Compound  System  Functional  Remark  Result
bilayer of α-In2Se3-type Ga2Se3 (fourfold side down) on α-In2Se3-type Ga2Se3 (fourfold side up) sliding from AcBbA BcCaB to AcBbA CaAbC stacking  stacking order: bottom → top, anions: uppercase  DFT-LDA  not checked against measurements  lattice constant (fixed at the lone layer's) 3.736 Å; change in the electrostatic potential step (vacuum above minus below) 57.4 mV; switchable 2D polarization (half the magnitude of the change in the vertical dipole per area) 0.254 pC/m; peak interlayer shear stress 301 MPa; 2D elastic constant C11 of one layer 96.1 N/m; 2D elastic constant C12 of one layer 38.0 N/m
a 4-layer stack of MoS2 in AbA BaB AcA CaC stacking  sites lettered from the bottom, anions in capitals  r2SCAN+rVV10  -  lattice constant (fixed at the lone layer's) 3.171 Å
5-layer stack of BN in Ab Ca Bc Cb Ba stacking  stacking order: bottom → top, anions: uppercase  r2SCAN+rVV10  -  lattice constant (fixed at the lone layer's) 2.498 Å
4-layer MoSe2 with AbA BcB AbA BaB stacking  stacking order: bottom → top, anions: uppercase  optB86b-vdW  not checked against measurements  lattice constant (fixed at the lone layer's) 3.291 Å; interlayer binding energy (per interface) 25.10 meV/Å²; electrostatic potential step (vacuum above minus below) -0.3 mV; out-of-plane 2D polarization (positive upward) -0.003 pC/m
bilayer of MoSSe (Se-Mo-S from the bottom) on MoSe2 sliding from AbA BaB to AbA CbC stacking  site letters run upward, cations lowercase and anions uppercase, layers constrained to equal in-plane lattice constants  DFT-LDA  not checked against measurements  lattice constant 3.211 Å; change in the electrostatic potential step (vacuum above minus below) 9.7 mV; switchable 2D polarization (half the magnitude of the change in the vertical dipole per area) 0.043 pC/m; sliding barrier (out of AbA BaB stacking) 39.70 meV per unit cell; sliding barrier per area (out of AbA BaB stacking) 4.445 meV/Å²; sliding barrier (out of AbA CbC stacking) 1.68 meV per unit cell
parallel bilayer InSe sliding from the AbbA BccB to the AbbA CaaC configuration  +4% equibiaxial strain, bottom-up stacking notation, uppercase anions  rev-vdW-DF2  not checked against measurements  lattice constant (fixed at the lone layer's with this strain) 4.196 Å; change in the electrostatic potential step (vacuum above minus below) -46.5 mV; switchable 2D polarization (half the magnitude of the change in the vertical dipole per area) 0.206 pC/m; 2D elastic constant C11 of one layer 39.4 N/m; 2D elastic constant C12 of one layer 7.1 N/m
bilayer of MoSSe (Se-Mo-S from the bottom) on MoSSe (S-Mo-Se from the bottom) sliding from AbA BcB to AbA CaC stacking  stacking order: bottom → top, anions: uppercase  rev-vdW-DF2  not checked against measurements  lattice constant (fixed at the lone layer's) 3.228 Å; change in the electrostatic potential step (vacuum above minus below) 80.1 mV; switchable 2D polarization (half the magnitude of the change in the vertical dipole per area) 0.355 pC/m; 2D elastic constant C11 of one layer 126.2 N/m; 2D elastic constant C12 of one layer 28.2 N/m
an α-In2Se3-type monolayer of In2S3  at +4% biaxial strain, relaxed from a polar start, fourfold metal below and sixfold above  DFT (r2SCAN)  not checked against measurements  lattice constant 4.044 Å; thickness between its outer atomic planes 6.14 Å; height of the middle anion above the metals' mean 0.404 Å; out-of-plane 2D polarization (positive upward) -13.47 pC/m; electrostatic potential step (vacuum above minus below) -1.521 V; mean in-plane 2D stress (positive if tensile) 4.08 N/m
3-layer stack of MoSi2N4 in AbBcBbA BcCaCcB CbBaBbC stacking  stacking order: bottom → top, anions: uppercase  DFT-LDA  not checked against measurements  lattice constant (fixed at the lone layer's) 2.878 Å; electrostatic potential step (vacuum above minus below) 135.2 mV; out-of-plane 2D polarization (positive upward) 1.197 pC/m
parallel bilayer of WS2 on MoS2 sliding from AbA BcB to AbA CaC stacking  site letters run upward, cations lowercase and anions uppercase, layers constrained to equal in-plane lattice constants  r2SCAN+rVV10  not checked against measurements  lattice constant 3.172 Å; biaxial strain of the MoS2 layer 0.03 %; biaxial strain of the WS2 layer -0.03 %; change in the electrostatic potential step (vacuum above minus below) 107.7 mV; switchable 2D polarization (half the magnitude of the change in the vertical dipole per area) 0.477 pC/m; interlayer binding energy (in AbA CaC stacking) 21.55 meV/Å²
bilayer of WSSe (Se-W-S from the bottom) on MoSe2 sliding from AbA BaB to AbA CbC stacking  site letters run upward, cations lowercase and anions uppercase, layers constrained to equal in-plane lattice constants  rev-vdW-DF2  not checked against measurements  lattice constant 3.261 Å; change in the electrostatic potential step (vacuum above minus below) 4.6 mV; switchable 2D polarization (half the magnitude of the change in the vertical dipole per area) 0.021 pC/m
3-layer stack of α-In2Se3 (fourfold side down) in AbBcA BcCaB CaAbC stacking  stacking order: bottom → top, anions: uppercase  DFT-LDA  not checked against measurements  lattice constant (fixed at the lone layer's) 3.982 Å